Formula & Symmetry & Case & Theory & Remark & Result \\
\hline
diamond cubic Si & Fd-3m & Pt on Si's site, charge -1, spin 1/2, about C1 symmetry, nucleus: Si with 1 Pt at 2.32 Å and 3 Si at 2.34 to 2.40 Å, 2.32 Å from the atom with the most spin & PBEsol on HSE06 geometries & not the lowest state that a search found; the ground state is unsure; rough, as it's sensitive to the k-mesh; the isotropic part lacks core polarization & isotropic HFCC of ²⁹Si -25.0 MHz; ²⁹Si anisotropic hyperfine parameter b (with A∥ = a + 2b) -8.28 MHz \\
tetragonal IrLaSi$_3$ & I4mm & r2SCAN-relaxed structure & LAK & - & product of bulk resistivity and electron mean free path for current along a, with constant mean free path 20.0 ×10⁻¹⁶ Ω m²; ρ₀λ product along c (constant mean free path approximation) 17.9 ×10⁻¹⁶ Ω m²; resistivity times electron mean free path (same λ for all states, from the directional mean of the conductivity) 19.2 ×10⁻¹⁶ Ω m² \\
cubic Ir & Fm-3m & Ir-site Ga impurity at the 60° dislocation (b = 1/2⟨110⟩), 1/2⟨110⟩(111) slip system, dislocation line along ⟨110⟩, one defect every 8.1 Å along the dislocation & r2SCAN on PBEsol geometries & this method missed its lab check in other metals & segregation energy to the dislocation, sign chosen so that positive means attraction 0.57 eV \\
amorphous indium gallium zinc oxide with an atomic ratio of In:Ga:Zn = 3:2:1 & - & O atom (bonded to 2 In and 1 Zn; 3.34 Å from the defect) at interstitial H (charge -1; as H on metal; nearest metals Zn at 1.8 Å, In at 1.9 Å, Ga at 2.9 Å, Zn at 3.1 Å and In at 3.1 Å) & LAK on r2SCAN geometries & such values missed their lab check; a learned potential made the glass; usually not the lowest form at this charge & NQCC C_Q for ¹⁷O 4.58 MHz \\
gas-phase dissociation ZrF(NMe2)2 → Zr(NMe2)2 + F & - & - & r2SCAN-D4//ωB97X-D3(BJ) & not checked against measurements; a ground state's spin is unsure & BDE at 0 K 6.95 eV \\
Ti at the Σ5 (210)[001] symmetric tilt grain boundary in bcc Mo & - & solute coverage 1.13 atoms/nm² & r2SCAN & this method missed its lab check; the solute's site lies off the boundary plane & segregation energy at the most stable site, relative to the most stable site in bulk Mo (negative = bound) 0.04 eV \\
OH- and NH-terminated β-Si$_3$N$_4$(0001) (6.0 OH/nm², 6.0 NH/nm²) & - & reaction Ru(tmm)(CO)3 → Ru(tmm)(CO)2* + CO (Ru(tmm)(CO)3 = tricarbonyl(trimethylenemethane)ruthenium), 1.50 nm² surface unit cell, gas-phase pressure of 10 Pa & transition-state theory on ωB97M-V//r2SCAN+rVV10 & r2SCAN+rVV10 missed its lab check on sticking probabilities; the slab has a lower form; with estimated vibrations & lg(r$_{net}$ / s⁻¹) per site, competing pathways excluded, T = 150 °C -13.2; lg(r$_{net}$ / s⁻¹) per site, competing pathways excluded, T = 250 °C -10.7; lg(r$_{net}$ / s⁻¹) per site, competing pathways excluded, T = 350 °C -9.0; lg(r$_{net}$ / s⁻¹) per site, competing pathways excluded, T = 450 °C -7.7 \\
a-InGaZnO$_4$ & - & O atom (bonded to 1 Ga and 3 Zn; 3.87 Å from the defect) at interstitial H (charge -1; as a hydroxyl; nearest metals In at 2.6 Å, Zn at 2.6 Å, Ga at 2.7 Å, In at 2.7 Å and In at 2.7 Å) & r2SCAN & such values missed their lab check; a learned potential made the glass; metals trap two of the electrons, and in HSE06 such forms are almost never as stable as charge +1 & NQCC C_Q for ¹⁷O -2.20 MHz; asymmetry parameter of the nuclear quadrupole interaction 0.69 \\
a-SiO$_2$ with a surface OH coverage of 4.1 per nm² & - & RuO4 adsorbed on a full inhibitor layer of (dimethylamino)trimethylsilane (bound by SiMe3(NMe2) + H* → SiC3H9* + C2H7N; 2.8 per nm²), less one molecule per cell,, 1.45 nm² surface unit cell, gas-phase pressure of 10 Pa & transition-state theory on r2SCAN+rVV10 & not checked against measurements; one patch of a glass that a learned potential made; the slab has a lower form; with estimated vibrations & log10 of the equilibrium fractional coverage of the molecular (non-dissociated) precursor state at 250 °C, ignoring its reactions -7.5 \\
bare TiN(100) slab & - & reaction EtOH → OEt* + H* (by O-H scission, with the H going to the surface's N; EtOH = ethanol), slab cell with a surface area of 1.16 nm² & r2SCAN+rVV10 & - & d(H–N) of the new bond in the product 1.03 Å \\
aminated monoclinic HfO2(001), with 3.8 bridging NH2 and 3.8 bridging OH per nm² & - & C atom (bonded to 2 O and C, and to N of the surface) of intact adsorbed acetic acid, coverage 0.95 per nm² & HSE06 ΔSCF on r2SCAN+rVV10 geometries & not checked against measurements; the surface is metastable, as it has a lower form; at best metastable, as a reacted form is lower; a bond of the surface opens & C 1s binding energy minus that of C bonded to 2 O and C in gaseous AcOH -1.75 eV \\
3-cation-layer free-standing (110) slab of NaCl-type GaN (Fm-3m) & - & pristine surface & r2SCAN+rVV10 & not checked against measurements & average Bader charge per cation in cation layer 1 from each surface, both sides averaged 1.37 e; average Bader charge per cation in cation layer 2 from each surface, both sides averaged 1.69 e \\
a-Ga$_2$O$_3$ & - & Ga atom (bonded to 4 O at 1.85 to 1.87 Å), undefected host, quenched structure no. 4 & r2SCAN with semicore states & such values missed their lab check; a learned potential made the glass & ⁷¹Ga NMR quadrupolar coupling parameter C_Q -20.9 MHz \\
Ru & P63/mmc & cleavage through a sheet of Be on Ru sites in the (0001) plane, 3.95 Be per nm² or 1 per 4 primitive cells of the plane, neutral cell, cut between atomic planes 2.13 Å apart & r2SCAN & - & traction at a rigid opening displacement of 0.25 Å 30.0 GPa; traction at a rigid opening displacement of 0.45 Å 35.9 GPa; traction at a rigid opening displacement of 0.52 Å 36.2 GPa; traction at a rigid opening displacement of 0.65 Å 35.4 GPa; traction at a rigid opening displacement of 0.9 Å 31.0 GPa; traction at a rigid opening displacement of 1.4 Å 19.3 GPa \\
gaseous BMe2(NEtMe) & - & - & PBE0-D3(BJ) & - & dipole moment 1.27 D; ε$_{HOMO}$ -6.87 eV; computed H-L gap 6.67 eV; E$_{ZPVE}$ 498.1 kJ/mol; standard molar entropy S°_m(298 K) 405 J/(mol K); harmonic frequency of the strongest IR band 1544 cm-1 \\
amorphous TiO2 with 4.1 OH per nm² & - & reaction O-H* + Ru(EtCp)(NC4H4) → O-Ru(NC4H4)* + EtCpH (Ru(EtCp)(NC4H4) = (ethylcyclopentadienyl)(pyrrolyl)ruthenium), 1.46 nm² cell & HSE06-D3(BJ)//r2SCAN+rVV10 & r2SCAN+rVV10 missed its lab check on barriers; one patch of a glass that a learned potential made; the saddle may be that of another motion & activation barrier from the adsorbed state 2.11 eV; TS energy relative to separated reactants 0.20 eV \\
MgO:Be (rock salt, 4 Be_Mg in 16 f.u.) & - & one quasi-random cell, (111) film at +2% biaxial strain, space group P1, pseudocubic axes a ≤ b ≤ c, single domain at 0 K and fixed strain & LDA & not checked against measurements; for one orientation of the dopants; r2SCAN+rVV10 misses the rise in permittivity seen in real (Be,Mg)O films & secant permittivity along the film normal between ±1 MV/cm 9.58; electric-field-induced polarisation normal to the film plane at 1 MV/cm 0.76 μC/cm²; energy-storage density W at 1 MV/cm normal to the film 0.38 J/cm³ \\
aqueous-phase [Mg(HO$_2$)(OH)(H$_2$O)$_3$] & - & trigonal bipyramidal, singlet, ligand bound by 1 O, protonated at O; ligand, in any protonation state: peroxide & ωB97M-V/SMD//B3LYP-D4 with no outer waters & - & ε$_{HOMO}$ -9.213 eV; LUMO energy level (E$_{LUMO}$, potentially a diffuse state) 0.643 eV; continuum-model energy of solvation -210.0 kJ/mol; dipole moment 10.29 D \\
hexagonal MoP & P-6m2 & isolated 1.11 nm thick (0001) slab, conduction along [1-100] at 300 K, 7 layers of atoms, each face ending in molybdenum & RPBE on rescaled r2SCAN geometries & not checked against measurements & ballistic conductance per unit width G/W 9.44 G₀/nm; ballistic Landauer conductance per cross-sectional area G/A 0.653 ×10¹⁵ S/m²; ballistic conductance per area normalized to the bulk value 1.09; conductivity ratio σ/σ$_{bulk}$ assuming equal, constant relaxation times 0.555 \\
interstitial Zn atom in amorphous hydrogenated silicon nitride, a-SiN:H, containing 20 at.% H & - & charge 0 e, most stable site in each amorphous cell, cell-averaged & HSE06 on r2SCAN geometries & not checked against measurements; the glass is a bond-switching model; the guest binds to a flaw of the glass in some cells & incorporation energy relative to an isolated Zn atom -0.19 eV \\
W in place of one Si atom 0.4 Å below the Si-terminated ZrSi2(021) surface & - & axes c < a < b, W relaxes off the site & rev-vdW-DF2 & a host atom moved far off its site & Δz of W from the topmost clean-surface atoms (positive outward) -2.11 Å; off-center displacement of W 1.70 Å; W–Si nearest-neighbour distance 2.38 Å; W–Zr nearest-neighbour distance 2.81 Å; q$_{Bader}$(W) -0.55 e; maximum displacement of the host atoms 1.38 Å \\
orthorhombic NiSi & Pnma & W$_{Si}$ & RPBE & not checked against measurements & E$_f$ − E$_f$,min for W sites, Ni-rich limit bounded by zero native defect formation energy 0.09 eV; E$_f$ − E$_f$,min for W sites, Si-rich limit bounded by zero native defect formation energy 3.83 eV; formation energy relative to the most stable W site, at the midpoint of the chemical potential range 1.96 eV \\
gas-phase reaction GeCl4(AsH3) → GeCl4 + AsH3 & - & - & PBE0-D3(BJ) & a ligand is only loosely held & r(Ge-As), leaving ligand, reactant geometry 4.136 Å; sum of Wiberg-Mayer bond orders to the leaving ligand 0.00; atoms-in-molecules (AIM) charge on the leaving ligand in the reactant 0.01 e; vertical electronic dissociation energy (unrelaxed fragments) 10 kJ/mol \\
bare (0001) surface of α-Al$_2$O$_3$ & - & ordered monolayer of the sulfonic acid C12H26O3S (R-SO3H → RSO3* + H*, R = dodecyl, H* on a surface anion), 5.11 molecules per square nanometre, with 1 in the computational cell & rev-vdW-DF2 & this kind of calculation missed its lab check; such changes were mostly too negative & work function shift ΔΦ on coating (vacuum-level step, excluding band bending) -2.04 eV \\
gaseous TaCl5(py)⁻ & - & doublet, anion of: pentachloro(pyridine)tantalum & ωB97X-D3(BJ) & - & max. bond angle Cl-Ta-N 180 ° \\
amorphous indium gallium zinc oxide with an atomic ratio of In:Ga:Zn = 10:1:1 & - & In atom (bonded to 6 O; 3.31 Å from the defect) at an O vacancy holding two H (charge 0; as two H on metals; the missing O was bonded to 4 In; nearest metals In at 2.1 Å, In at 2.2 Å, In at 2.3 Å, In at 2.3 Å and In at 3.4 Å) & LAK on r2SCAN geometries & such values missed their lab check, which had only other elements; a learned potential made the glass; the sign means little, as η is near 1 & ¹¹⁵In quadrupolar coupling constant C_Q 130 MHz \\
SiMe3(OH) adsorbed on a free monolayer of MoS2 & - & coverage 0.72 per nm², intact & HSE06-D3//r2SCAN+rVV10 & not checked against measurements & electronic adsorption energy ΔE$_{ads}$, exothermic negative -0.53 eV \\
CuAl2 & I4/mcm & randomly placed interstitial H atoms, 11.9 per 100 lattice sites & r2SCAN on PBEsol geometries & - & N(E$_F$) 0.24 states/(eV atom) \\
RuAl2 & I4/mmm & - & RPBE + Boltzmann transport with electron-phonon scattering & the same calculation in r2SCAN missed its lab check on Hall coefficients for a constant mean free path; it has a gap, or nearly one, in some functional, so may be no metal & ordinary low-field Hall coefficient R$_H$ for B ∥ a at 295 K (negative for electrons) 367 ×10⁻¹⁰ m³/C; weak-field ordinary Hall constant at 295 K for a c-axis field (positive if hole-like) 312 ×10⁻¹⁰ m³/C; low-field ordinary Hall constant at 295 K, averaged over field directions (positive if hole-like) 349 ×10⁻¹⁰ m³/C; lattice-scattering-limited Hall mobility at 295 K based on averages over directions 770 cm²/(V s) \\
wurtzite ZnO & P6$_3$mc & Sc$_{Zn}$, q = +1, defect density 1×10²⁰ cm⁻³, RTA at 300 K, without phonon-carrier scattering & PBEsol (partly with r2SCAN force constants) + T-matrix and Boltzmann transport & the same calculation in r2SCAN missed its lab check on dopants that give free carriers; the defect's scattering is probably a little low & phonon frequency at 50% cumulative lattice thermal conductivity 2.0 THz; mean free path below which phonons carry 50% of the heat 130 nm \\
cyclo[C(CH$_2$CH$_3$)(SiI)CHCHCHCH] on the Ni termination of δ-Ni$_2$Si(100) (cell axes b < a < c) & - & - & optB88-vdW//rev-vdW-DF2 & the same calculation in rev-vdW-DF2 missed its lab check & formation energy (gas-phase reference states: CH$_4$, SiH$_4$, HI, H$_2$) 3.87 eV \\
amorphous In-Ga-Zn oxide (In:Ga:Zn = 5:1:3) & - & O atom (neighbours Zn at 1.96 Å (which has 4 O), In at 2.18 Å (6 O), In at 2.19 Å (6 O), In at 2.20 Å (6 O)), defect-free, quenched sample 1, 1 eV broadening, energy scale calibrated to ZnO's measured peak & r2SCAN with half a core hole & such values missed their lab check; a learned potential made the glass & O K-edge XANES onset energy at σ = 0.25 Mb 531.44 eV; centre of gravity of the oxygen K-edge X-ray absorption spectrum over 528–548 eV 538.76 eV; location of the 1st of 4 maxima in the O K-edge absorption cross-section 533.5 eV; energy of the 2nd of 4 peaks in the O K-edge XANES 535.4 eV; photon energy at the 3rd of 4 O K-edge absorption maxima 537.8 eV; photon energy of the 4th of 4 absorption maxima at the oxygen K edge 541.3 eV \\